DFT results

DFT-r2SCAN gives tantalum at the hafnium position next to nitrogen in an interstitial position in monoclinic hafnium(IV) oxide (charge state 0, at the O site coordinated by 3 Hf at 2.04–2.14 Å) a q_Bader(O) for one atom 3.7 Å from the defect center of -1.28 e and a q_Bader(O) for one atom 5.7 Å from the defect center of -1.28 e.
r2SCAN+rVV10 predicts that the etch step (*CH2)Si(CH3)3 + HCl(g) → *CH3 + SiCl(CH3)3(g) (HCl breaking the last Si-C back bond) on α-cristobalite SiO2(101) with 4.9 single silanols per nm² (1.63 nm² cell) has a ZPE correction to E_a (adsorbed state → TS) of 0.04 eV, a vibrational zero-point correction to the saddle-point energy relative to the infinitely separated reactants of 0.11 eV, a zero-point vibrational energy (ZPVE) correction to the pre-reaction adsorption energy of 0.07 eV and a ZPE(separated products) − ZPE(separated reactants) of 0.11 eV.